First-principles data

| Formula | Space group | System | Theory | Remark | Result |
|---|---|---|---|---|---|
| Li₂Al₂Se₃Te | C2, #5 | - | PET-MAD-S 1.6 (machine-learned potential) | - | ΔEf -1.2 eV/atom |
| LaCoZnGa₂ | I4̄m2, #119 | - | optB88-vdW | - | electronic density of states near the Fermi level (within about 0.2 eV) 0.946 states/eV per atom; spin polarisation near the Fermi level -29.83 %; largest on-site spin moment 1.087 μ_B |
| MgTiCu₄In₂ | P4/mmm, #123 | - | HSEsol | without LO-TO splitting | highest Γ-point phonon frequency 256 cm^-1 |
| HfTiSe₂Te₂ | P3̄m1, #164 | +1.5% uniaxial strain along [11-20], other dimensions held | rVV10 | - | electronic density of states near the Fermi level (within about 0.2 eV) 0.523 states/eV per atom; strain energy Es 1.578 meV per atom; uniaxial stress (tension positive) 1.290 GPa |
| Zn₂SSe | P4̄m2, #115 | +2.4% biaxial strain in the (001) plane, other dimensions held | DFT (r2SCAN) | - | theoretical Eg 2.0 eV |
| NaScAg2Cl6 | R3 | - | DD-RSH-CAM | - | theoretical Eg^dir 6.298 eV |
| AgSn₂Te₃ | Immm, #71 | - | HSE03 | without LO-TO splitting | highest Γ-point phonon frequency 118 cm^-1 |
| Rb₄MgP₂ | R3̄m, #166 | - | DFT-PBEsol | - | elastic modulus C13 7.18 GPa; elastic modulus C33 34.42 GPa; elastic modulus C44 4.64 GPa; Hill-averaged Poisson ratio 0.303; polycrystalline longitudinal elastic wave velocity vl 3.057 km/s; speed of sound (shear waves, polycrystal) 1.626 km/s |
| epsilon-Cu₃Sn | Pmmn, #59 | -3.6% biaxial strain in the (010) plane | DFT (r2SCAN) | doubtful | strain energy Es 19.32 meV per atom |
| InGa₃PAs₃ | R3m, #160 | +3% uniaxial strain along [1-100], other dimensions held | DFT (LDA) | - | theoretical Eg 0.0 eV |
| Ge₂TeSe | Pm, #6 | - | DFT (r2SCAN) | - | theoretical Eg 0.0 eV |
| SrSnTeO6 | P312 | - | hybrid DFT (HSE06) | - | lowest q = 0 optical phonon frequency ν_opt (minus sign if imaginary) 122.7 cm^-1 |
| WMoO₆ | R3m, #160 | - | DFT (r2SCAN) | - | ΔEf -2.2 eV/atom |
| Pb3HgTe4 | Cmmm | - | GFN1-xTB (tight binding) | - | Voigt–Reuss–Hill shear modulus 43.48 GPa; E_Hill 111.8 GPa; Hill-averaged Poisson ratio 0.286; polycrystalline longitudinal elastic wave velocity vl 3.933 km/s; speed of sound (shear waves, polycrystal) 2.153 km/s; Debye temperature from elastic wave velocities 231.3 K |
| VW₃ | Immm, #71 | - | PBEsol+DMFT | - | maximum PM-phase persistent d-shell moment 0.107 μ_B; largest instantaneous d-electron local moment 1.784 μ_B; mass enhancement m*/m 1.072 |
| MgScAg4 | F-43m | - | PET-OMat-S (machine-learned potential) | - | volume per atom 20 Å^3/atom |